DFT results

compound	space group	case	theory	remark	energy relative to zinc blende [meV/atom]
rocksalt ZnS	Fm-3m	-	PW91	-	234.4
2H-SiC	P63mc	started as wurtzite	LDA (VWN)	doubtful: it includes the strain energy of another functional's geometry	2.19
BN	P-6m2	-	DFT (LDA)	doubtful: it includes the strain energy of another functional's geometry	63.90
wurtzite CdTe	-	-	WC	doubtful: it includes the strain energy of another functional's geometry	3.69